Computed values

[DFT (r2SCAN)] β-silicon nitride, C(N)-O(N) associate, charge 0, Cs symmetry, atom: the defect's O, with 3 Si as neighbours: single-atom (Einstein) wavenumber (stiffest axis, with all other atoms held) = 664 cm-1, single-atom (Einstein) wavenumber (middle axis, with all other atoms held) = 562 cm-1, single-atom (Einstein) wavenumber (softest axis, with all other atoms held) = 406 cm-1
[scalar-relativistic r2SCAN] an isolated pair of neutral Ga and Hg atoms, lowest electronic state found, the interaction energy over the bare nuclei's repulsion (remark: not checked against measurements): screening function (0.8 Å apart) = 0.0118, screening function (0.9 Å apart) = 0.00821, screening function (1 Å apart) = 0.00579, screening function (1.1 Å apart) = 0.00403, screening function (1.2 Å apart) = 0.00280, screening function (1.3 Å apart) = 0.00194
[harmonic transition-state theory on RPBE//rev-vdW-DF2] loss of one H atom from adsorbed CH₃CH₂CH₂CH to the Ir(211) surface, leaving CH₃CH₂CH₂C* and H*: log10 of the forward rate constant in s⁻¹ (200 °C) = 10.4, log10 of the forward rate constant in s⁻¹ (300 °C) = 10.9, log10 of the forward rate constant in s⁻¹ (400 °C) = 11.3, log10 of the backward rate constant in s⁻¹ (300 °C, per site at unit coverages) = 6.4
[transition-state theory with Eckart tunneling on CCSD(T)//ωB97X-D3(BJ)] gas-phase proton-transfer reaction MoF₅ + HCl → MoClF₄ + HF (remark: the same calculation in ωB97M-V missed its lab check on rates; its basis overbinds saddles with such heavy atoms, so the barrier is probably too low): log10 of the rate constant in cm³ molecule⁻¹ s⁻¹ (100 °C, high-pressure limit) = -14.3, log10 of the rate constant in cm³ molecule⁻¹ s⁻¹ (200 °C, high-pressure limit) = -14.1, log10 of the rate constant in cm³ molecule⁻¹ s⁻¹ (300 °C, high-pressure limit) = -14.0, log10 of the rate constant in cm³ molecule⁻¹ s⁻¹ (400 °C, high-pressure limit) = -13.8
[PBE0-D3(BJ)//ωB97X-D3(BJ)] gaseous Mo(PF3), name: (trifluorophosphine)molybdenum (remark: a ground state's spin is unsure): electronic energy of the septet relative to the quintet = 0.03 eV
[DFT (r2SCAN)] indium nitride (P6₃mc), 30° Shockley partial dislocation on the basal plane, Burgers vector 1/3⟨1-100⟩, line along ⟨11-20⟩, glide plane (0001), core structure: glide set, unreconstructed, dipole array with cores 17 Å apart (remark: not checked against measurements): lowest change in an atom's Voronoi volume from the bulk (at the In core) = -2.2 %, highest change in an atom's Voronoi volume from the bulk (at the In core) = 16.9 %
[PBE0-D3(BJ)//ωB97X-D3(BJ)] Cl-loss channel forming Ir(CO)⁻ in DEA to gaseous IrCl(CO) (remark: not checked against measurements; includes a large, rough spin-orbit shift): thermochemical threshold energy at 0 K = 2.32 eV
[HISS] an As vacancy near the interface of Al2O3 on cation-terminated In0.5Ga0.5As(001), 4.8 Å into the In0.5Ga0.5As from interface 2, the lower cation-terminated (001) face of In0.5Ga0.5As against Al2O3, at a site bonded to 2 Ga + 2 In (remark: one site in one model; a metastable level in HSE06; the same calculation in HSE06 missed its lab check): transition level above valence band of In0.5Ga0.5As (+3/+2) = 0.30 eV